First-principles data

We ran DFT (PBE) on BaSmCuSe₃ (barium samarium copper selenide) (Cmcm, #63) and found that its formation energy is -1.59 eV/atom.